Calculated properties

hexagonal ordered W0.5Mo0.5Te2 in P-6m2, no. 187
functional: LDA
C33: 53.53 GPa
C44: 27.47 GPa
Poisson's ratio (Voigt–Reuss–Hill average): 0.172

Ga3PAs2 in P3m1
functional: LDA
C33: 162.9 GPa
C44: 43.16 GPa
Poisson's ratio (Voigt–Reuss–Hill average): 0.245
hardness (Vickers, empirical estimate): 7.360 GPa
longitudinal wave velocity of the polycrystalline aggregate: 5.330 km s⁻¹
transverse sound velocity v_t of the polycrystalline aggregate: 3.099 km s⁻¹

In in I4/mmm
functional: WC
C33: 42.88 GPa
C44: 9.46 GPa
Poisson's ratio (Voigt–Reuss–Hill average): 0.464
observed: C33 44.4 GPa (single crystal, 293 K), C44 6.55 GPa (single crystal, 293 K), Poisson's ratio 0.45 (298 K)

InGaN2 in P4/mmm, on the lattice of InScN2
functional: GGA-PBE
C33: 175.3 GPa
C44: 122.8 GPa

tetragonal In2Pt in I4/mcm, no. 140
functional: r²SCAN
C33: 193.3 GPa
C44: 27.07 GPa
Poisson's ratio (Voigt–Reuss–Hill average): 0.343
longitudinal wave velocity of the polycrystalline aggregate: 3.670 km s⁻¹
transverse sound velocity v_t of the polycrystalline aggregate: 1.793 km s⁻¹
Debye temperature from elastic constants: 219.1 K

tetragonal ordered Sn0.1Si0.4Ge0.5 in I-4m2, no. 119
functional: GFN1-xTB (tight binding)
C33: 105.8 GPa
C44: 39.16 GPa
Poisson's ratio (Voigt–Reuss–Hill average): 0.301
hardness (Vickers, empirical estimate): 5.116 GPa
longitudinal wave velocity of the polycrystalline aggregate: 5.381 km s⁻¹
transverse sound velocity v_t of the polycrystalline aggregate: 2.870 km s⁻¹

TiO2 in P3221
functional: GGA-PBE
C33: 101.3 GPa
C44: 10.70 GPa
Poisson's ratio (Voigt–Reuss–Hill average): 0.407
longitudinal wave velocity of the polycrystalline aggregate: 6.537 km s⁻¹
transverse sound velocity v_t of the polycrystalline aggregate: 2.594 km s⁻¹
Debye temperature from elastic constants: 321.9 K
observed: TiO2 (rutile, P42/mnm): Poisson's ratio 0.28, longitudinal speed of sound 9.26 km/s (polycrystal, Hill average from single-crystal data), transverse speed of sound 5400 m/s (average value), Debye temperature 760 K

Cu2InScO4 in P-3m1
functional: GGA-PBEsol
C33: 352.8 GPa
C44: 18.53 GPa
Poisson's ratio (Voigt–Reuss–Hill average): 0.367
longitudinal wave velocity of the polycrystalline aggregate: 5.988 km s⁻¹
transverse sound velocity v_t of the polycrystalline aggregate: 2.742 km s⁻¹
Debye temperature from elastic constants: 391.2 K

InAlO3 in R32
functional: GGA-PBE
C33: 283.3 GPa
C44: 74.68 GPa
Poisson's ratio (Voigt–Reuss–Hill average): 0.305
longitudinal wave velocity of the polycrystalline aggregate: 7.176 km s⁻¹
transverse sound velocity v_t of the polycrystalline aggregate: 3.804 km s⁻¹
Debye temperature from elastic constants: 570.8 K

α-SnO in P4/nmm
functional: rev-vdW-DF2
C33: 32.92 GPa
C44: 27.41 GPa
Poisson's ratio (Voigt–Reuss–Hill average): 0.243

tetragonal NaLaOS in P4/nmm, no. 129
functional: GGA-PBE
C33: 88.13 GPa
C44: 14.36 GPa
Poisson's ratio (Voigt–Reuss–Hill average): 0.306
longitudinal wave velocity of the polycrystalline aggregate: 4.600 km s⁻¹
transverse sound velocity v_t of the polycrystalline aggregate: 2.431 km s⁻¹
Debye temperature from elastic constants: 297.3 K

HgZnS2 in P3m1
functional: GGA-PBEsol
C33: 126.2 GPa
C44: 19.93 GPa
Poisson's ratio (Voigt–Reuss–Hill average): 0.349
longitudinal wave velocity of the polycrystalline aggregate: 3.947 km s⁻¹
transverse sound velocity v_t of the polycrystalline aggregate: 1.901 km s⁻¹
Debye temperature from elastic constants: 226.7 K